Q: What does r2SCAN+rVV10 give for the surface formed by adsorbing HCl on bare GaAs(110) at an areal density of 2.2 nm⁻² (1.35 nm² surface cell)?
A: The mean Bader charge (added Cl bonded to 1 Ga) is -0.62 e and the mean Cl-Ga bond length (added Cl bonded to 1 Ga) is 2.185 Å.

Q: What does r2SCAN+rVV10 give for antipolar orthorhombic (Pbca) Hf0.25Zr0.75O2 with Ba on 3.12% of the cation sites and compensating vacancies on 1.56% of the O sites (stress-free, one quasi-random Zr24Hf7BaO63 cell) (remark: not checked against measurements)?
A: The energy relative to the polar Pca21 phase is -15.3 meV per formula unit.

Q: What does TASK on r2SCAN+rVV10 geometries give for a ferroelectric o-phase (Pca21) HfO2 (111) layer between two grounded Ru (0001) contacts (6 cation planes thick, hcp Ru strained to fit the film, abrupt single-domain model, polarization counted from cubic fluorite, with 1/2 O added for each outermost cation at its top interface, polarized away from the top interface) (remark: not checked against measurements)?
A: The shift of the top interface's electron barrier from the stoichiometric interface's is 0.65 eV.

Q: What does r2SCAN give for InN:S (P6₃mc) with [S] = 4.5×10²⁰ cm⁻³ (1.39% of N sites) (without spin-orbit coupling, periodic arrangement of neutral dopant atoms, undoped bulk r2SCAN cell dimensions) (remark: the same calculation in HSE06 missed its lab check)?
A: The rise of the absorption edge (undoped host with as many electrons in jellium) is 1.351 eV, the optical effective mass (undoped host with as many electrons in jellium) is 0.334 m_e and the unscreened plasma energy (undoped host with as many electrons in jellium) is 1.36 eV.

Task: estimate the RPBE//r2SCAN+rVV10 result for the β-Si3N4(0001) surface bearing 6.0 OH and 6.0 NH per nm², with 2.7 HCl per nm² adsorbed (1.50 nm² surface cell) (remark: a rebuilt layer, which a real surface needn't reach; the starting surface has a lower form).
Answer: shift of the vacuum level from the unmodified surface (against the potential deep in the slab) -0.85 eV

Task: estimate the LAK on r2SCAN geometries result for a Zn atom (with a share of the trapped electrons; neighbours O at 1.87 and 2.02 Å; nearest metal Zn at 2.44 Å; 3.09 Å from the defect) at interstitial H (charge -1; as a hydroxyl; nearest metals Zn at 2.4 Å, Zn at 2.5 Å, Zn at 2.5 Å, Zn at 2.8 Å and Zn at 3.1 Å) in amorphous ternary oxide containing gallium and zinc in a mole ratio of 1 to 5 (remark: such values missed their lab check; a learned potential made the glass; it may ionize in a larger cell; metals trap two of the electrons, and in HSE06 such forms are almost never as stable as charge +1).
Answer: quadrupole coupling C_Q of ⁶⁷Zn 36.8 MHz and field-gradient asymmetry η 0.71

Q: What does ωB97M-V//ωB97X-D3(BJ) give for the gas-phase protolysis VCl4 + H2O2 → V(OOH)Cl3 + HCl?
A: The Eckart tunneling factor at the highest transition state (100 °C) is 1.6, the Eckart tunneling factor at the highest transition state (200 °C) is 1.3, the Eckart tunneling factor at the highest transition state (300 °C) is 1.2 and the Eckart tunneling factor at the highest transition state (400 °C) is 1.2.

Task: estimate the r2SCAN+rVV10 result for H-terminated Si(111) (one H per top Si atom) with 3.5 H per nm² additionally adsorbed (1.15 nm² surface cell) (remark: a rebuilt layer, which a real surface needn't reach).
Answer: mean Bader charge before the modification (surface Si bonded to 1 H of the added atoms) -0.01 e and mean Bader charge after the modification (surface Si bonded to 1 H of the added atoms) 0.69 e

Task: estimate the LAK on r2SCAN geometries result for an O atom (bonded to 1 Ga and 2 Zn; to 1 In, 1 Ga and 2 Zn without the defect; 2.59 Å from the defect) at interstitial H (charge -1; as a hydroxyl; nearest metals In at 2.6 Å, In at 2.6 Å, Zn at 2.8 Å, In at 2.9 Å and Zn at 3.1 Å) in non-crystalline In–Ga–Zn oxide with [In]:[Ga]:[Zn] = 2:1:2 (remark: such values missed their lab check; a learned potential made the glass; it may ionize in a larger cell; metals trap two of the electrons, and in HSE06 such forms are almost never as stable as charge +1).
Answer: quadrupole coupling C_Q of ¹⁷O -3.02 MHz

Q: What does r2SCAN+rVV10 give for the reaction Si-Si + H2S → Si-SH + H-Si of one molecule with one Si-Si bond in hydrogenated amorphous silicon carbide (SiC:H) with 42% H (modelled as Si40C44H60) (at one 2.39 Å bond picked for a low product, with the attacked Si bonded to 2 C and 2 Si, and the leaving Si to 1 H, 2 C and 1 Si at angles of 98°, 116° and 116° to the bond) (remark: this method missed its lab check on reaction energies; the glass is a bond-switching model)?
A: The reaction energy (from the free gas and the empty glass, negative if favourable) is -0.03 eV.

Task: estimate the PBEsol ΔSCF on r2SCAN+rVV10 geometries result for a surface Hf atom (bonded to 6 O, and to O of the adsorbate; 1.5 Å below the adsorbate-free surface's top heavy atom) beside the adsorbed product of the step O-AlMe(OiPr)* + H2O → O-Al(OH)(OiPr)* + CH4 (earlier: AlMe2(OiPr) monomer binds at O-H and loses Me as CH4) on hydroxylated monoclinic HfO2(-111), with 2.3 terminal OH and 2.3 bridging OH per nm² (coverage 0.76 per nm²) (remark: its lab check passed, but had no case like this; its calibration, in a metal, may not carry over; the product may have lower forms; less sure for a transition metal in a compound).
Answer: core-level Hf 4f7/2 binding energy (from the vacuum level of the adsorbate-free surface, calibrated to one measured line) 21.19 eV

Q: What does r2SCAN give for osmium diffusing interstitially in IrO2 (space group P42/mnm) (remark: a structure wasn't relaxed in its final electronic state)?
A: The Bader charge of Os (in the lowest state) is 1.93 e, the magnetic moment of Os (in the lowest state) is 0 μB, the relaxation volume (in the lowest state) is 15.0 Å³, the shortest Os-O distance (in the lowest state) is 1.88 Å and the shortest Os-Ir distance (in the lowest state) is 2.44 Å.

Q: What does r2SCAN+rVV10//rev-vdW-DF2 give for Al(N(CH3)2)2(Me-amd)* → Al(N(CH3)2)2* + Me-amd* on the Al/Ru-terminated RuAl(110) surface (Me-amd: N,N'-dimethylacetamidinate) (remark: the same calculation in rev-vdW-DF2 missed its lab check; the slab's lower magnetic state isn't used)?
A: The activation barrier from the adsorbed reactant is 0.36 eV and the energy of the transition state relative to the gas-phase reactant is -2.68 eV.

Task: estimate the r2SCAN+rVV10//rev-vdW-DF2 result for H transfer to the surface (Si2H6* → SiH3SiH2* + H*) on the Si-terminated TaSi2(10-12) slab with a preadsorbed Br layer of 7.9 atoms nm⁻² (surface cell area 1.53 nm²) (remark: the same calculation in rev-vdW-DF2 missed its lab check on clean surfaces' barriers; the surface itself rearranges; an adsorbed state may be short-lived; the layer has a lower arrangement that the search missed; the saddle has no imaginary mode on a rigid slab; the layer rearranges into a higher form than its reference, and a lower one may exist; may include a further rebuilding of the surface; DFT didn't follow the whole path).
Answer: reverse activation barrier from the separately adsorbed products 0.50 eV

Task: estimate the HSE06 result for tin-site yttrium in tetragonal rutile O2Sn (remark: the carriers may be the host's own; a charge may not be stable; the host's gap may be too narrow; not checked against measurements).
Answer: transition level above valence band (+1/0) 0.23 eV

Q: What does LAK on r2SCAN geometries give for an O atom (bonded to 2 Ga and 1 Zn at 1.83 to 1.95 Å) in non-crystalline In–Ga–Zn oxide with [In]:[Ga]:[Zn] = 1:4:1 (quenched sample no. 6, free of defects) (remark: such values missed their lab check; a learned potential made the glass)?
A: The quadrupole coupling C_Q of ¹⁷O is 4.78 MHz.

Q: What does PBEsol ΔSCF on HSE06 geometries give for a Si atom (bonded to 3 N at 1.73 to 1.80 Å; 1.7 Å from the defect's centre; 4.5 Å into the amorphous Si3N4 from the interface at the Ga face (0001) of GaN) at an N vacancy (charge 0; spin moment 1 μB; 3.4 Å into the amorphous Si3N4 from the interface at the Ga face (0001) of GaN) in a stack of Si3N4/GaN (polar faces) (remark: atoms' shifts narrowly missed their lab check; one small model of the interface; the mean of any spin-split line; the frozen core made Si's shifts 12% too large in test molecules)?
A: The core-level Si 2p binding-energy shift (relative to the mean line inside the amorphous Si3N4 without the defect) is -0.77 eV.

Q: What does ωB97M-V/SMD//B3LYP-D4 with no outer waters give for the neutral complex [TaO(C5H7O2)2(OH)] in water (distorted octahedral, singlet, ligand bound by 4 carbonyl O; ligand, in any protonation state: acetylacetonate)?
A: The intrinsic atomic orbital charge on Ta is 1.89 e, the mean intrinsic atomic orbital charge per acetylacetonate ligand is -0.34 e, the intrinsic atomic orbital charge on the oxo ligand is -0.80 e, the intrinsic atomic orbital charge on the hydroxide ligand is -0.41 e and the intrinsic atomic orbital charge on the most positive H is 0.408 e.

Task: estimate the rev-vdW-DF2//r2SCAN+rVV10 result for the etch step (*N)(*O)2SiF + HF(g) → (*N)(*O)SiF2 + *OH (HF breaking the Si-O back bond, with a neighbouring group of the surface as the proton's relay) on amorphous Si2N2O with surface concentrations [NH2] = 1.7 nm⁻², [OH] = 3.4 nm⁻² and [NH] = 3.4 nm⁻² (initial d(Si–F) = 1.59 Å, d(Si–O) = 1.62 and 1.62 Å, d(Si–N) = 1.70 Å at the reacting Si, cleaved bond 1.62 Å, cell area 1.18 nm²) (remark: not checked against measurements; its edge-sharing tetrahedra may be unusually reactive; one patch of a glass that a learned potential made; one site of one small amorphous model; the surface is metastable, as it has a lower form).
Answer: reaction energy (from the separated reactants to the product) -0.34 eV

Task: estimate the r2SCAN result for a Zn atom (bonded to 4 O; 3.73 Å from the defect) at interstitial H (charge -1; as H on metal; nearest metals Zn at 1.7 Å, Zn at 1.7 Å, Zn at 2.6 Å, Zn at 2.7 Å and Zn at 2.9 Å) in amorphous ternary oxide containing indium and zinc in a mole ratio of 1 to 2 (remark: not checked against measurements; a learned potential made the glass; usually not the lowest form at this charge; includes a lasting rearrangement of the glass; without the cell's charged background, about 0.2 eV higher per unit of positive charge; with the core hole its sign may differ).
Answer: initial-state Zn 1s binding-energy shift (relative to its element's mean in the defect-free film) -0.28 eV and initial-state Zn 1s binding-energy shift (relative to the same atom without the defect) 0.04 eV

Task: estimate the LC-ωPBE-D3(BJ)/SMD//B3LYP-D4 result for Si-Si bond cleavage in SiH2(SiH3)-SiH3 (a cluster model of silicon) by F⁻ in aqueous solution (6 extra explicit H2O, [etchant] = 1 M, associative pathway) (remark: this method missed its lab check).
Answer: Gibbs energy barrier at 25 °C (largest rise from the reactants or any minimum reached first) 116.4 kJ/mol and log10 of the Eyring rate per bond in s⁻¹ (25 °C, 1 mol/L of etchant) -7.6

Q: What does HISS give for titanium-site platinum in rutile (O2Ti) (μ_tot(q = +2) = 2 μB, μ_tot(q = +1) = 1 μB) (remark: the spin is unsure; the carrier changes its orbital on the way; depends on the cell's size; the host also self-traps holes; such barriers missed their lab check, and real ones can be far lower)?
A: The Marcus capture barrier (hole capture at charge +1) is 0.00 eV.

Task: estimate the r2SCAN+rVV10 result for a free-standing (110) film of 8 cation layers cut from monoclinic (P21/c) Hf0.5Zr0.5O2 (Hf and Zr in alternate planes, with 1 × (O added as a peroxide) on each face per 38 Å² cell) (remark: not checked against measurements).
Answer: mean cation Bader charge in cation layer 7 (counted from the face with the higher vacuum level) 2.66 e and mean cation Bader charge in cation layer 8 (counted from the face with the higher vacuum level) 2.61 e

Task: estimate the DD-PBE0 on HSE06 geometries result for the gallium–zinc complex (Ga_In–Zn_In) in bixbyite In2O3 (space group Ia-3) (charge 0, spin 1/2, on the In site with 6 O at a mean 2.18 Å and the In site with 6 O at a mean 2.19 Å, about C1 symmetry, nucleus: Ga with 6 O at 1.97 to 2.12 Å, part of the defect, 2.12 Å from the atom with the most spin) (remark: a lower, rearranged state exists).
Answer: quadrupole coupling eQVzz/h of ⁶⁹Ga 15.5 MHz and net spin on the atom (in its Voronoi cell) -0.007 electrons